First-principles data

- acid-hydrolytic rupture of the Si–N linkage of Si(OH)3-NHSi(OH)3 (a molecular model of silicon nitride) by H3O⁺ in aqueous media, 3 further explicit waters, etchant at 1 mol/L, associative path: ωB97M-V/SMD//B3LYP-D4 (remark: this method missed its lab check; ωB97M-V's Si-N barriers are far below those from measured etch rates) ΔG‡(25 °C, largest rise from reactants or any earlier minimum) 38.4 kJ/mol, log10 of the Eyring rate constant per bond (s⁻¹) at 25 °C and 1 M etchant 6.1, dilute-limit log k at 25 °C (k = second-order Eyring rate constant per bond in M⁻¹ s⁻¹) 6.1
- peracetic acid oxidation of the Si–H bond of the Si model cluster Si(SiH3)2(OH)–H in aqueous solution, 3 further explicit waters, etchant at 1 mol/L, an alternative to the lowest path found, one-step oxidation: ωB97M-V/C-PCM//B3LYP-D4 (remark: this method missed its lab check; probably too high, as this functional overestimates saddles with a long O-O bond) ΔG‡(25 °C, largest rise from reactants or any earlier minimum) 129.3 kJ/mol
- breaking of the germanium-hydrogen bond in GeH(SiH3)(OH)-H (a molecular model of SiGe) by the F⁻ ion in water, 3 further explicit waters, etchant at 1 mol/L, an alternative to the lowest path found, associative path: PBE0-D3(BJ)/SMD//B3LYP-D4 (remark: this method missed its lab check; rough, as a constrained structure stands in for a saddle; ωB97M-V's barriers for Ge and SiGe are far above those from measured etch rates) ΔG‡(25 °C, largest rise from reactants or any earlier minimum) 139.8 kJ/mol
- the aqueous cleavage of the Si-Si bond of Si(OSiH3)3-SiH3 (a cluster model of silicon under its native oxide) by F⁻, 3 further explicit waters, etchant at 1 mol/L, associative path: ωB97M-V/C-PCM//B3LYP-D4 (remark: this method missed its lab check) ΔG‡(25 °C, largest rise from reactants or any earlier minimum) 65.0 kJ/mol, log10 of the Eyring rate constant per bond (s⁻¹) at 25 °C and 1 M etchant 1.4
- OH⁻-mediated Si–Sn bond scission in the SiGeSn model cluster SiH2(OH)-SnH3 in water, 3 further explicit waters, etchant at 1 mol/L, an alternative to the lowest path found, direct path with no adduct: DLPNO-CCSD(T)/CBS//B3LYP-D4 plus ωB97M-V/SMD solvation (remark: this method missed its lab check) ΔG‡(25 °C, largest rise from reactants or any earlier minimum) 65.4 kJ/mol
- In–O bond cleavage in the indium silicate cluster model [In(OH)3–OSi(OH)3]⁻ by aqueous HF, 3 further explicit waters, etchant at 1 mol/L, a path on which the metal first binds the new group: PBE0-D3(BJ)/SMD//B3LYP-D4 (remark: this method missed its lab check; the metal has fewer neighbors than in many solids, so may react far more easily than its film; the metal may hold too few waters; ωB97M-V's barriers on metals are below measured ones; forms with a further bridge, which can be much lower, were left out) ΔG‡(25 °C, largest rise from reactants or any earlier minimum) 29.9 kJ/mol, log10 of the Eyring rate constant per bond (s⁻¹) at 25 °C and 1 M etchant 7.6
- silicon nitride wet-etch step in which aqueous HF with H3PO4 breaks the Si-N bond of the model cluster Si(NHSiH3)2(OH)-NHSiH3, 3 further explicit waters, etchant at 1 mol/L, its parts already together, a second alternative to the lowest path found, associative path: PBE0-D3(BJ)/SMD//B3LYP-D4 (remark: this method missed its lab check; ωB97M-V's Si-N barriers are far below those from measured etch rates) ΔG‡(25 °C, largest rise from reactants or any earlier minimum) 50.7 kJ/mol
- oxidation of the Si–H bond in the silicon cluster model SiH(SiH3)2–H by aqueous H2SO5, 3 further explicit waters, etchant at 1 mol/L, its parts already together, one-step oxidation: LC-ωPBE-D3(BJ)/SMD//B3LYP-D4 (remark: this method missed its lab check; B3LYP-D4 and ωB97M-V disagree, so the saddle may be misplaced) ΔG‡(25 °C, largest rise from reactants or any earlier minimum) 163.7 kJ/mol, log10 of the per-bond transition state theory rate in s⁻¹ at 25 °C with 1 M preformed etchant complex -15.9
- the aqueous cleavage of the Si-N bond of SiH-NH at a corner of the cage Si4(NH)6, whose other corners bear H (a cluster model of silicon nitride) by acid hydrolysis with H3O⁺, 3 further explicit waters, etchant at 1 mol/L, associative path: PBE0-D3(BJ)/SMD//B3LYP-D4 (remark: this method missed its lab check; rough, as its top isn't a saddle; ωB97M-V's Si-N barriers are far below those from measured etch rates) ΔG‡(25 °C, largest rise from reactants or any earlier minimum) 12.8 kJ/mol, log10 of the Eyring rate constant per bond (s⁻¹) at 25 °C and 1 M etchant 10.5
- reaction in water in which HF, acting with acetic acid, cleaves the Si–O bond of a Si(OH)2F-OSi(OH)3 cluster used to model SiO2, 3 further explicit waters, etchant at 1 mol/L, its parts already together, an alternative to the lowest path found, associative path: r2SCAN-D4/SMD//B3LYP-D4 (remark: this method missed its lab check) ΔG‡(25 °C, largest rise from reactants or any earlier minimum) 35.5 kJ/mol
- the aqueous cleavage of the Si-O bond of Si(CH3)(OH)2-OSiH3 (a cluster model of a low-k organosilicate) by NH2OH (by its O), 3 further explicit waters, etchant at 1 mol/L, associative path: ωB97M-V/C-PCM//B3LYP-D4 (remark: this method missed its lab check) ΔG‡(25 °C, largest rise from reactants or any earlier minimum) 101.0 kJ/mol, log10 of the Eyring rate constant per bond (s⁻¹) at 25 °C and 1 M etchant -4.9
- the aqueous cleavage of the Si-O bond of Si(OSiH3)(OH)2-OSiH3 (a cluster model of SiO2) by two HF, 3 further explicit waters, etchant at 1 mol/L, its parts already together, an alternative to the lowest path found, associative path: ωB97M-V/SMD//B3LYP-D4 (remark: this method missed its lab check) ΔG‡(25 °C, largest rise from reactants or any earlier minimum) 63.9 kJ/mol
- Ge-H oxidation of GeH(GeH3)F-H (Ge cluster model) by CH3COOOH(aq), 3 further explicit waters, etchant at 1 mol/L, multistep oxidation: ωB97M-V/SMD//B3LYP-D4 (remark: this method missed its lab check; B3LYP-D4 and ωB97M-V disagree, so the saddle may be misplaced; probably too high, as this functional overestimates saddles with a long O-O bond; ωB97M-V's barriers for Ge and SiGe are far above those from measured etch rates) ΔG‡(25 °C, largest rise from reactants or any earlier minimum) 133.4 kJ/mol, log10 of the Eyring rate constant per bond (s⁻¹) at 25 °C and 1 M etchant -10.6, dilute-limit log k at 25 °C (k = second-order Eyring rate constant per bond in M⁻¹ s⁻¹) -10.6
- cleavage of the Y-O bond in Y(OH)2(H2O)-OSi(OH)3 (a model cluster for Y silicate) by aqueous HF, 3 further explicit waters, etchant at 1 mol/L, an alternative to the lowest path found, a path on which the metal first binds the new group: ωB97M-V/C-PCM//B3LYP-D4 (remark: this method missed its lab check; the metal has fewer neighbors than in many solids, so may react far more easily than its film; the metal may hold too few waters; ωB97M-V's barriers on metals are below measured ones; forms with a further bridge, which can be much lower, were left out) ΔG‡(25 °C, largest rise from reactants or any earlier minimum) 76.5 kJ/mol
- the aqueous cleavage of the Si-N bond of Si(NHSiH3)2F-NHSiH3 (a cluster model of silicon nitride) by water (helped by HF), 3 further explicit waters, etchant at 1 mol/L, associative path: PBE0-D3(BJ)/SMD//B3LYP-D4 (remark: this method missed its lab check; ωB97M-V's Si-N barriers are far below those from measured etch rates) Gibbs free energy barrier at 25 °C (largest rise from the reactants or any preceding minimum, including off-path minima) 56.9 kJ/mol, log10 of the Eyring rate constant per bond (s⁻¹) at 25 °C and 1 M etchant 2.8
- the aqueous cleavage of the P-O bond of PO(OH)2-OSi(OH)3 (a cluster model of phosphosilicate glass) by HF with H3O⁺, 3 further explicit waters, etchant at 1 mol/L, its parts already together, associative path: LC-ωPBE-D3(BJ)/SMD//B3LYP-D4 (remark: this method missed its lab check) ΔG‡(25 °C, largest rise from reactants or any earlier minimum) 101.1 kJ/mol, log10 of the per-bond transition state theory rate in s⁻¹ at 25 °C with 1 M preformed etchant complex -4.9
- Hf-N bond breaking at the oxidized surface of hafnium nitride (modeled by the cluster Hf(OH)3-NHHf(OH)3) by an aqueous F⁻ etchant, 3 further explicit waters, etchant at 1 mol/L, a path on which the metal first binds the new group: r2SCAN-D4/SMD//B3LYP-D4 (remark: this method missed its lab check; the metal has fewer neighbors than in many solids, so may react far more easily than its film; the metal may hold too few waters; ωB97M-V's barriers on metals are below measured ones; forms with a further bridge, which can be much lower, were left out) ΔG‡(25 °C, largest rise from reactants or any earlier minimum) 78.3 kJ/mol, log10 of the Eyring rate constant per bond (s⁻¹) at 25 °C and 1 M etchant -0.9
- aqueous oxidation of the Si-H bond of Si(SiH3)(NH2)(OH)-H (a cluster model of silicon with nitrogen) by HO2⁻, 3 further explicit waters, etchant at 1 mol/L, multistep oxidation: DLPNO-CCSD(T)/CBS//B3LYP-D4 plus ωB97M-V/SMD solvation (remark: this method missed its lab check; probably overstates the barrier, as another protonated group would leave first) Gibbs free energy barrier at 25 °C (largest rise from the reactants or any preceding minimum, including off-path minima) 41.7 kJ/mol, log10 of the Eyring rate constant per bond (s⁻¹) at 25 °C and 1 M etchant 5.5
- reaction Sn(CH3)(OH)2-OSn(OH)2CH3 + HCl (aqueous Sn–O cleavage, tin-oxo resist cluster model), 3 further explicit waters, etchant at 1 mol/L, its parts already together, a path on which the metal first binds the new group: ωB97M-V/SMD//B3LYP-D4 (remark: this method missed its lab check; the metal has fewer neighbors than in many solids, so may react far more easily than its film; the metal may hold too few waters; ωB97M-V's barriers on metals are below measured ones; forms with a further bridge, which can be much lower, were left out) ΔG‡(25 °C, largest rise from reactants or any earlier minimum) 32.0 kJ/mol, log10 of the per-bond transition state theory rate in s⁻¹ at 25 °C with 1 M preformed etchant complex 7.2
- acid hydrolysis of the Si–N bond in the SiCN cluster model Si(CH3)3-NHSiH3 by aqueous H3O⁺, 3 further explicit waters, etchant at 1 mol/L, associative path: PBE0-D3(BJ)/SMD//B3LYP-D4 (remark: this method missed its lab check; ωB97M-V's Si-N barriers are far below those from measured etch rates) ΔG‡(25 °C, largest rise from reactants or any earlier minimum) 39.3 kJ/mol, log10 of the Eyring rate constant per bond (s⁻¹) at 25 °C and 1 M etchant 5.9
- HF attack on a Si(OSiH3)3-OH cluster representing SiO2 with Si–O bond rupture in aqueous medium, 3 further explicit waters, etchant at 1 mol/L, associative path: LC-ωPBE-D3(BJ)/SMD//B3LYP-D4 (remark: this method missed its lab check) ΔG‡(25 °C, largest rise from reactants or any earlier minimum) 62.8 kJ/mol, log10 of the Eyring rate constant per bond (s⁻¹) at 25 °C and 1 M etchant 1.8
- the aqueous cleavage of the Si-O bond of SiH2(OSiH3)-OSiH3 (a cluster model of hydrogen silsesquioxane) by HF2⁻, 3 further explicit waters, etchant at 1 mol/L, associative path: LC-ωPBE-D3(BJ)/SMD//B3LYP-D4 (remark: this method missed its lab check) ΔG‡(25 °C, largest rise from reactants or any earlier minimum) 49.3 kJ/mol, log10 of the Eyring rate constant per bond (s⁻¹) at 25 °C and 1 M etchant 4.2
- the aqueous oxidation of the Si-Si bond of Si(OSiH3)(SiH3)2-SiH3 (a cluster model of silicon under its native oxide) by HO2⁻, 3 further explicit waters, etchant at 1 mol/L, multistep oxidation: LC-ωPBE-D3(BJ)/SMD//B3LYP-D4 (remark: this method missed its lab check; rough, as its top isn't a saddle) ΔG‡(25 °C, largest rise from reactants or any earlier minimum) 34.9 kJ/mol, log10 of the Eyring rate constant per bond (s⁻¹) at 25 °C and 1 M etchant 6.7
- Si–H cleavage of SiHF2-H by F⁻ (in water), 3 further explicit waters, etchant at 1 mol/L, associative path: r2SCAN-D4/SMD//B3LYP-D4 (remark: this method missed its lab check) ΔG‡(25 °C, largest rise from reactants or any earlier minimum) 70.9 kJ/mol, log10 of the Eyring rate constant per bond (s⁻¹) at 25 °C and 1 M etchant 0.4